Calculated properties

Formula, Space group, System, Functional, Result
Ag2AsPN4, No. 82, -, optB88-vdW, V/N 12.3 Å³ per atom
Fe2SnGe, No. 225, on the lattice of Fe2AlGe, WC, magnetic moment per atom 0.00 Bohr magnetons per atom